Simulation summary

[PBEsol] CoAl6Ge2 [P-6] (remark: doubtful: a label or description may not fit the structure that was computed): energy relative to the P-62m order with 50% unlike pairs = 88.66 meV/atom